When a free-standing (110) film of 9 cation layers cut from rock salt (Fm-3m) ZnO (bare) is calculated with r2SCAN+rVV10 (remark: not checked against measurements; the k-mesh can miss a band edge), the bulk-referenced electron affinity (average of the two surfaces) is 4.03 eV.

We ran B2GP-PLYP-D3(BJ)//ωB97X-D3(BJ) on the gas-phase dissociative ionization e⁻ + InCpCl2 → InCl2 + Cp⁺ + 2 e⁻ (remark: not checked against measurements) and found that its thermochemical threshold at 0 K is 10.49 eV.